DFT results

Q: What does PBEsol give for a sheet of GeS (on the lattice of GeSe)?
A: The hole conductivity effective mass (directional harmonic mean) is 0.321 m_0.

Task: estimate the PBE+D3(BJ) result for TiSnS₄ (P-3m1, trigonal) (remark: doubtful: the gap is so narrow that the bands may be inverted).
Answer: hole conductivity effective mass (directional harmonic mean) 0.642 m_0